Calculated properties

Within LDA, LiNa2O3 [Cm, no. 8] (remark: doubtful: it includes the strain energy of another functional's geometry) is found to have a ΔH_mix relative to LiO (C2/m) and NaO (C2/m) of 37.51 meV atom⁻¹.

LiNa5O6 [Cm, no. 8] was studied in PBEsol (remark: doubtful: the cell and its end members may not have kept one structure), where its ΔH_mix relative to LiO (C2/m) and NaO (C2/m) equals 14.68 meV atom⁻¹.